DFT results

With optB88-vdW, we obtain for double perovskite strontium aluminum tantalate (biaxially strained by +3% in the (110) plane, cell otherwise fixed) a strain energy per atom of 26.88 meV/atom and an average in-plane stress (σxx + σyy)/2 (tensile > 0) of 11.15 GPa.
Calculations on Al7AuBa2 [P-4m2] with SCAN yield a calculated VBM–CBM gap of 0.00 eV.
Calculations on BeMgGe2P4 [I-4] (biaxially strained by -3.6% in the (001) plane, cell otherwise fixed) with CHGNet 0.3.0+D3(BJ) (machine-learned potential) yield a strain energy per atom of 24.80 meV/atom and an average in-plane stress (σxx + σyy)/2 (tensile > 0) of -6.030 GPa.
Calculations on Au3NaK2C6 [C2/m] with WC (remark: doubtful: it includes the strain energy of another functional's geometry) yield a ΔHf of 0.29 eV/atom.